Formula; Symmetry; Case; lab value; Theory; Remark; Energy of formation [eV per atom]
Pd2GeSi; Pmn21; -; -; PBEsol; -; -0.56
TaVSb2O10; Cm; -; -; PBEsol; doubtful: it includes the strain energy of another functional's geometry; -1.88
InGa3Al2N6; P-4m2; -; -; LDA; doubtful: it includes the strain energy of another functional's geometry; -0.96
CsMn2P2; I4/mmm; -; -; PBE; -; -0.50
modified-fluorite RuO2; -; -; RuO2 (P42/mnm): formation enthalpy = -72.8 kcal/mol (298 K); PBE; doubtful: it includes the strain energy of another functional's geometry; -0.98
Ga2TeSe; R3m; 2D form, 1L; -; PBE+D3; doubtful: it includes the strain energy of another functional's geometry; -0.39
alpha-quartz GeO2; P3221; -; formation enthalpy = -551 kJ/mol (hexagonal, 298 K); r²SCAN; doubtful: it includes the strain energy of another functional's geometry; -1.73
Li4ZnCd3P4; P-43m; -; -; PBE; -; -0.49
Si3CGe2; I-4m2; -; -; PBE; doubtful: it includes the strain energy of another functional's geometry; 0.29
AlInPAs; Pm; -; -; PBE; -; -0.39
Ba3SrSi8; R32; -; -; PET-MAD-S 1.6 (machine-learned potential); -; -0.43
Ti3GaAl2; P2/m; -; -; MACE-MPA-0 (machine-learned potential); -; -0.44
Al5P4As; Imm2; -; -; r²SCAN; -; -0.72
Al2InGa5As8; Cm; -; -; PBE; -; -0.36
Cs2Y2Hg2Se3S3; Cm; -; -; MACE-MPA-0 (machine-learned potential); -; -1.27
Ga4P2AsSb; R3m; -; -; PBE+D3; doubtful: it includes the strain energy of another functional's geometry; -0.31